r2SCAN with spin–orbit coupling gives holes in BaY2F8 (C2/m) (remark: The holes are so heavy that they may hop rather than move in bands, which the calculation assumes) a thermopower S with 1e+18 carriers/cm³ at 300 K of 753 μV/K, a thermopower S with 1e+19 carriers/cm³ at 300 K of 554 μV/K, a thermopower S with 1e+20 carriers/cm³ at 300 K of 358 μV/K and a thermopower S with 1e+21 carriers/cm³ at 300 K of 171 μV/K.